α-quartz SiO₂(0001) with 9.7 OH per nm², all in geminal Si(OH)2 pairs, etch step (*O)2Si(OH)2 + COF2(g) → (*O)2SiF(OH) + COF(OH)(g) (COF2 replacing OH), surface unit cell of 1.44 nm² by transition-state theory on RPBE//r²SCAN+rVV10 (remark: r2SCAN+rVV10 missed its lab check on barriers) => log10 of the reaction rate per free site (s⁻¹) from the gas at 1 Torr and 25 °C -25.0, log10 of the reaction rate per free site (s⁻¹) from the gas at 1 Torr and 250 °C -14.2, log10 of the reaction rate per free site (s⁻¹) from the gas at 1 Torr and 600 °C -8.4
H-saturated Si(100)-(2×1) dimer surface, one H per dimer atom, reaction Si-H* + B2H6 → Si-B2H5* + H2 (ligand exchange on a hydrogen-ended surface), surface cell area 1.18 nm² by transition-state theory on HSE06-D3(BJ)//r²SCAN+rVV10 (remark: not checked against measurements; other bonds change too) => log10 of the reaction rate per free site in s⁻¹ from the gas at 1 Torr and 100 °C -11.5, log10 of the reaction rate per free site in s⁻¹ from the gas at 1 Torr and 200 °C -8.5, log10 of the reaction rate per free site in s⁻¹ from the gas at 1 Torr and 300 °C -6.5, log10 of the reaction rate per free site in s⁻¹ from the gas at 1 Torr and 400 °C -5.1, log10 k (s⁻¹) for barrier crossing from the adsorbed state, 100 °C -4.4, log10 k (s⁻¹) for barrier crossing from the adsorbed state, 200 °C -0.9
H/Si(110) surface, H-covered everywhere but the reaction site, reaction SiH3CH3(g) → SiH2CH3* + H* (dissociative adsorption) at two bonded surface atoms (bare Ge and bare Ge), surface cell area 1.25 nm² by transition-state theory on HSE06-D3(BJ)//r²SCAN+rVV10 with a CCSD(T) cluster correction (remark: r2SCAN+rVV10 missed its lab check on barriers) => log10 of the reaction rate per free site in s⁻¹ from the gas at 1 Torr and 400 °C -1.4, log10 of the reaction rate per free site in s⁻¹ from the gas at 1 Torr and 600 °C -0.6, log10 of the reaction rate per free site in s⁻¹ from the gas at 1 Torr and 800 °C -0.1, log10 of the reaction rate per free site in s⁻¹ from the gas at 1 Torr and 1000 °C 0.3, log10 k (s⁻¹) for barrier crossing from the adsorbed state, 400 °C 6.1, log10 k (s⁻¹) for barrier crossing from the adsorbed state, 600 °C 7.5